Computed values

tetragonal Li2CdI4 (lithium cadmium iodide) in P-42m
functional: PET-OMat-S (machine-learned potential)
wavenumber of the lowest-lying optical phonon at the Brillouin zone centre (negative if imaginary): 39.38 cm-1

BaLa2Hg3 in P4/mmm
functional: HSEsol
average DOS within approximately ±0.2 eV of the Fermi level: 0.769 states/eV per atom

orthorhombic intermetallic Ta2NbWRu2 in Cmmm
functional: r2SCAN-L
average DOS within approximately ±0.2 eV of the Fermi level: 0.707 states/eV per atom

Mg2SiGeAs4 in I-4
functional: HSE06 hybrid DFT
remark: doubtful: it includes the strain energy of another functional's geometry
E_mix (ref. MgSiAs2 and MgGeAs2, both I-42d): -0.383 meV/atom

cubic Rb2ZnF6 (rubidium zinc fluoride) in Fm-3m
functional: PET-MAD-S 1.6 (machine-learned potential)
wavenumber of the lowest-lying optical phonon at the Brillouin zone centre (negative if imaginary): 86.65 cm-1

tetragonal PbFe2S4 (lead iron sulfide) in I4/m
functional: SevenNet-l3i5 (machine-learned potential)
remark: doubtful: it relaxed to a cell whose proportions differ from the given one's by over 8%
formation energy from the elements: -0.35 eV/atom

rhombohedral Pb4CdSTe4 in R-3m, +2% [1-100] uniaxial strain
functional: GGA-PBEsol
E(ε) − E(0): 1.752 meV/atom
σ (uniaxial, tension positive): 0.917 GPa

monoclinic RbAgZnS2 (rubidium silver zinc sulfide) in C2/c
functional: GGA-PBEsol
formation energy from the elements: -0.72 eV/atom

tetragonal K4GaBr5 (potassium gallium bromide) in I4, biaxial ε∥ = +3%, (001) plane
functional: r2SCAN meta-GGA
lattice parameter a: 10.66 Å
unit cell dimension c: 6.536 Å
density: 2.797 g/cm^3
mean nearest-neighbour distance: 3.160 Å
distance from gallium to the closest atom in its first coordination shell: 2.749 Å
maximum distance from Ga to its first-shell neighbors: 3.335 Å

tetragonal Fr2GeCl4 in I4/mmm
functional: rMS-RPBEl
formation energy from the elements: -1.41 eV/atom

monoclinic Hf3MoSi2 (hafnium molybdenum silicide) in P2/m
functional: MS0
calculated E_gap: 0.00 eV

rhombohedral MgCd4Se5 (magnesium cadmium selenide) in R3m, biaxial ε∥ = +2.4%, (0001) plane
functional: GGA-PBEsol
E(ε) − E(0): 8.302 meV/atom
average in-plane stress (tensile positive): 1.970 GPa

tetragonal B4PAsSb2 in I-42m, biaxial ε∥ = +1.5%, (001) plane
functional: HSE12
calculated Eg (direct): 1.527 eV

triclinic CsRbHOCl in P1, ε_biax = +1.5% in the (001) plane, all other strains zero
functional: HISS
calculated Eg (direct): 5.557 eV
E(ε) − E(0): 1.585 meV/atom
average in-plane stress (tensile positive): 0.567 GPa

rhombohedral AgNaSn2F6 (silver sodium tin fluoride) in R3
functional: r2SCAN meta-GGA
wavenumber of the lowest-lying optical phonon at the Brillouin zone centre (negative if imaginary): 66.13 cm-1

Ba3TiZr2O9 in P-3m1
functional: GGA-PBEsol
calculated E_gap: 2.56 eV